Simulation summary

non-crystalline In–Ga–Zn oxide with [In]:[Ga]:[Zn] = 2:3:1, Ga atom (bonded to 4 O; 3.00 Å from the defect) at an O vacancy holding one H (charge +1; as H on metal; the missing O was bonded to 1 In, 2 Ga and 1 Zn; nearest metals Ga at 1.8 Å, Zn at 2.2 Å, In at 2.4 Å, Ga at 3.1 Å and Zn at 3.5 Å) by HSE06 on r2SCAN geometries (remark: such values missed their lab check; a learned potential made the glass; includes a lasting rearrangement of the glass; the sign means little, as η is near 1) => C_Q(⁷¹Ga) -22.1 MHz
InGaZnO4 (amorphous, quench rate = 3 K/ps), O atom (bonded to 1 In and 2 Ga; 2.78 Å from the defect) at an O vacancy with one H 2.2 Å away (charge -1; as H on metal; the missing O was bonded to 1 In, 1 Ga and 2 Zn; the metals nearest to the vacant site are Ga at 1.7 Å, Zn at 1.8 Å, Zn at 2.3 Å, In at 2.4 Å and Zn at 2.9 Å) by HSE06 on r2SCAN geometries (remark: such values missed their lab check; a learned potential made the glass; metals trap two of the electrons, and in HSE06 such forms are almost never as stable as charge +1) => C_Q(¹⁷O) 4.42 MHz
encounter complex for gas-phase conversion of TaH2(CH3)Cl2 and BH3 into TaH3Cl2 and BH2CH3 by ligand exchange, spin-zero state by PW6B95-D3(BJ)//ωB97X-D3(BJ) (remark: not checked against measurements) => ΔH_298 with respect to the isolated reactants -169.9 kJ mol⁻¹
second transition state in the aqueous cleavage of the Si-H bond of Si(OSiH3)2(SiH3)-H (a cluster model of silicon's native oxide) by HF with H3O⁺, 3 further explicit waters, etchant at 1 mol/L, its parts already together, associative path; at this point: Si-H breaks and H transfer by B3LYP-D4/C-PCM => Si-H bond distance (bond to the leaving group) 1.689 Å, magnitude of the unstable-mode frequency 759 cm-1
wurtzite zinc oxide (#186), vanadium-for-zinc substitution, defect conc. 1E20/cm3, q = +1, 2 unpaired e⁻, directional avg., excl. free-carrier scattering by r2SCAN + T-matrix and Boltzmann transport (remark: this method missed its lab check on dopants that give free carriers; the defect's scattering is probably a little low; leaves out scattering by the defect's spin or reorientation) => kL (T = 300 K, boundary scattering length 20 nm) 10.4 W/m-K, kL (T = 300 K, boundary scattering length 100 nm) 20.4 W/m-K, kL (T = 300 K, boundary scattering length 1000 nm) 33.1 W/m-K
rhombohedral BaTiO3 (R3m), K on Ti's site by DFT-r2SCAN => potassium Bader net charge at a total defect charge of +1 0.81 e, potassium Bader net charge at a total defect charge of -1 0.79 e, potassium Bader net charge at a total defect charge of -3 0.76 e
earliest first-order saddle point in the aqueous HF2⁻ cleavage of the Si-Si linkage of SiH(SiH3)2-SiH3, a cluster representing silicon, no further explicit waters, etchant at 1 mol/L, direct path with no adduct; at this point: Si-F forms and Si-Si breaks by ωB97M-V/SMD//B3LYP-D4 => Si-Si Wiberg bond order (bond to the leaving group) 0.51, IAO partial charge of the central Si 0.53 e, q_IAO(leaving Si) -0.06 e, bond order (Wiberg) of the nascent Si–F bond 0.40
luzonite-type Ga0.75Al0.25As, Rh_Ga, chemically ordered alloy, elemental reservoirs (Δμi = 0 for all species) by r2SCAN with HSE06 band edges (remark: not checked against measurements) => formation energy ΔEf with the Fermi level at the center of the bandgap 1.99 eV, equilibrium charge state for a mid-gap Fermi level 0.00 e
gas-phase Al(CH3)3 + Si2Cl6 silylation product complex before separation into Al(SiCl3)(CH3)2 and SiCl3CH3, spin-zero state by ωB97M-V//ωB97X-D3(BJ) (remark: not checked against measurements) => ΔH_298 with respect to the isolated reactants -77.2 kJ mol⁻¹
bare MgO (100) substrate, C atom (bonded to 3 H and C; one of 3 alike) of intact adsorbed GaEt3, 0.71 nm⁻² coverage by PBEsol ΔSCF on r2SCAN+rVV10 geometries (remark: its lab check passed, but had no case like this) => binding energy Eb of the carbon 1s level with respect to the vacuum level of the surface without adsorbates (calibrated to one measured line) 289.13 eV
the aqueous oxidation of the Si-H bond of Si(NH2)3-H (a cluster model of hydrogen-rich nitride or polysilazane) by H2O2, 3 further explicit waters, etchant at 1 mol/L, an alternative to the lowest path found, multistep oxidation by PBE0-D3(BJ)/SMD//B3LYP-D4 (remark: this method missed its lab check; the vibrations don't confirm a saddle) => Gibbs free energy barrier at 25 °C (largest rise from the reactants or any preceding minimum) 81.9 kJ mol⁻¹
C2H2 decomposition (C2H2* → 2 CH*) on Al/Co-terminated CoAl(110) predosed with 4.4 AlCl per nm², 0.91 nm² surface supercell by harmonic transition-state theory on RPBE//rev-vdW-DF2 (remark: the barrier may be too high, as the path starts above the reactants' lowest state) => log10 of the rate constant of the forward reaction in s⁻¹ at 200 °C -5.3, log10 of the rate constant of the forward reaction in s⁻¹ at 300 °C -2.1, log10 of the rate constant of the forward reaction in s⁻¹ at 400 °C 0.1, log10 of the reverse rate constant in s⁻¹ at 300 °C, per site at unit coverages -0.1
hydrolysis of the Si–O bond in the SiO2 cluster model Si(OSiH3)2(OH)-OH by H2O in aqueous solution, model with 3 extra explicit waters, reacting associatively in pure water by ωB97M-V/SMD//B3LYP-D4 (remark: this method missed its lab check; the change with temperature is unreliable) => Gibbs free energy barrier at 80 °C (largest rise from the reactants or any preceding minimum) 101.2 kJ mol⁻¹, base-10 logarithm of the per-bond Eyring rate (s⁻¹) in neat water at 80 °C -2.1, Gibbs free energy barrier at 160 °C (largest rise from the reactants or any preceding minimum) 117.5 kJ mol⁻¹, base-10 logarithm of the per-bond Eyring rate (s⁻¹) in neat water at 160 °C -1.2
adsorbed nickel atom on freestanding single-layer WSe2 (2H phase) under a biaxial tensile strain of 4% by DFT-HSE06 (remark: the same atoms are lower as another defect; such values missed their lab check) => donor level (+/0) above Ev 0.68 eV, donor level (+/0) below Ec 0.81 eV, (+1/0) charge transition level relative to the vacuum level -4.91 eV
gaseous AlH3(NHMe2), name: (dimethylamine)trihydridoaluminium by binary-encounter-Bethe (BEB) theory on G0W0 levels//ωB97X-D3(BJ) (remark: not checked against measurements) => total electron ionization cross section at 100 eV 12.3 Å², total electron ionization cross section at 200 eV 9.44 Å², total electron ionization cross section at 500 eV 5.40 Å², total electron ionization cross section at 1000 eV 3.24 Å²
gas-phase protolysis WH2Cp2 + (CH3)3CNH2 → WH((CH3)3CNH)Cp2 + H2 by ωB97M-V//ωB97X-D3(BJ) (remark: this method missed its lab check on transition metals' reaction enthalpies) => enthalpy change of the reaction at 298 K 54.5 kJ mol⁻¹, Gibbs free energy of the products relative to the reactants at 100 °C and 1 bar 78.7 kJ mol⁻¹, Gibbs free energy of the products relative to the reactants at 200 °C and 1 bar 85.3 kJ mol⁻¹, Gibbs free energy of the products relative to the reactants at 300 °C and 1 bar 91.5 kJ mol⁻¹, Gibbs free energy of the products relative to the reactants at 400 °C and 1 bar 97.5 kJ mol⁻¹
monoclinic HfO2 (P21/c), Al on Hf's site next to W on Hf's site, charge -2, spin 3/2, about C1 symmetry by PBEsol on HSE06 geometries => total spin population on the Al atoms 0.01 electrons, total spin population on the Hf atoms 0.20 electrons, total spin population on the O atoms 0.72 electrons, total spin population on the W atoms 2.08 electrons
amorphous indium-zinc oxide (1:1 In:Zn), O atom (bonded to 1 In and 3 Zn; 3.55 Å from the defect) at interstitial H (charge -1; as H on metal; nearest metals In at 1.8 Å, In at 1.9 Å, Zn at 2.9 Å, Zn at 3.0 Å and Zn at 3.2 Å) by LAK on r2SCAN geometries (remark: such values missed their lab check; a learned potential made the glass; usually not the lowest form at this charge) => C_Q(¹⁷O) 2.72 MHz
BP on MoSSe (S-Mo-Se from the bottom) in AbA Ba stacking, registry given bottom first, anions in caps, strained to a shared lattice constant a by HSE06 on r2SCAN+rVV10 geometries (remark: not checked against measurements) => absolute K-point VBM position (referenced to the vacuum above) -5.496 eV, layer 1 contribution to the VBM (layers counted from the bottom) 1 %, layer 2 contribution to the VBM (layers counted from the bottom) 99 %, vacuum-aligned CBM at K (top-side vacuum reference) -4.111 eV, layer-projected weight of the conduction band minimum (CBM) on layer 1 from the bottom 6 %, layer-projected weight of the conduction band minimum (CBM) on layer 2 from the bottom 94 %
Cu(hfac)(cod) adsorbed on Al-terminated θ-CuAl2(001) precovered with 3.8 CH3 per nm², 1.83 nm² cell, cod: 1,5-cyclooctadiene, hfac: hexafluoroacetylacetonate by rev-vdW-DF2 (remark: the surface itself rearranges; a bond is so stretched that an adsorbate may be little more than its pieces; an adsorbed state may be short-lived; it may split as it lands; the search may have missed a lower arrangement of the layer) => net charge of the adsorbed species by Bader analysis -2.31 e, adsorbate-induced work function change -0.25 eV, largest harmonic frequency of the adsorbed species 3094 cm-1
ZnO, layered hexagonal, buckling suppressed by constraint, cation-site dopants Li (16.7%) and Ga (16.7%), stress-free, Zn32Li8Ga8O48 SQS supercell, one configuration by DFT-PBEsol (remark: not checked against measurements) => a-axis lattice constant 3.407 Å, c 4.380 Å
titanium disilicide (TiSi2) (#70), C54 structure, axes b < a < c, in hydrostatic tension by DFT-r2SCAN (remark: past the first instability in r2SCAN) => d(Ti–Si) of the most stretched bond at mean linear strain ε = 9% 3.196 Å
MoOCl4* → MoOCl3* + Cl* on Mo(321) already carrying 7.2 × 10¹⁴ CH3/cm², 1.11 nm² surface supercell by r2SCAN+rVV10//rev-vdW-DF2 (remark: the same calculation in rev-vdW-DF2 missed its lab check on clean surfaces' barriers; the saddle has no imaginary mode on a rigid slab; the layer rearranges into a higher form than its reference, and a lower one may exist; the search may have missed a lower arrangement of the layer) => transition-state energy relative to that on the clean surface, both referenced to the gas phase 4.03 eV
aqueous conversion of [Ge(C4H3O5)(OH)3]²⁻ (trigonal bipyramidal, singlet, ligand bound by 1 alcohol O and 1 carboxyl O) to [Ge(C4H3O5)(OH)3(H2O)]²⁻ (octahedral, singlet, ligand bound by 1 alcohol O and 1 carboxyl O), balanced by liquid water; ligand, in any protonation state: L-malate by ωB97M-V/SMD//B3LYP-D4 with no outer waters (remark: not checked against measurements) => standard Gibbs free energy change at 25 °C 22.6 kJ mol⁻¹